We ran r²SCAN on monoclinic Ca2MnSi2 (space group C2/m) and found that its formation enthalpy is -0.5 eV/atom. We ran r²SCAN on orthorhombic Ta3Rh5 (space group Cmmm) and found that its formation enthalpy is -0.6 eV/atom. When monoclinic IrSi (space group P21/c) is calculated with r²SCAN, the formation enthalpy is -0.7 eV/atom. When IrSi (Pnma) is measured, the formation enthalpy is -133.89 kJ/mol. We ran r²SCAN on monoclinic LiNd6O4(BO3)3F2 (space group C2/c) and found that its formation enthalpy is -3.5 eV/atom.